First-principles data

With HSE06, we obtain for the (10-2) surface of CsNH2SO3 (space group P21/c) (ending in half a plane of H over N, half a plane of H and O, from the bulk band edges) an ionisation energy of 6.75 eV.

Calculations on the (210) surface plane of cubic strontium hafnium oxide (outermost layer SrO, subsurface HfO<sub>2</sub>, from the bulk band edges) with r2SCAN yield an ionisation energy of 4.40 eV.